Simulation summary

According to r²SCAN+rVV10 with HSE06 band edges, a lithium-for-magnesium substitution in rhombohedral ordered Mg0.2Cd0.8S (R3m) (at the chemical potential limit most favorable to the defect) has a formation energy with Fermi level at valence band top (charge +1) of 0.91 eV, a formation energy with Fermi level at valence band top (charge 0) of 1.14 eV and a formation energy with Fermi level at valence band top (charge -1) of 1.47 eV.
According to r²SCAN with HSE06 band edges, Ga on Ge's site in Ca2Ge (Fm-3m) (in the growth that favours it most) has a formation energy with Fermi level at valence band top (charge +2) of 0.11 eV, a formation energy with Fermi level at valence band top (charge +1) of 0.06 eV, a formation energy with Fermi level at valence band top (charge 0) of 0.59 eV and a formation energy with Fermi level at valence band top (charge -1) of 1.52 eV.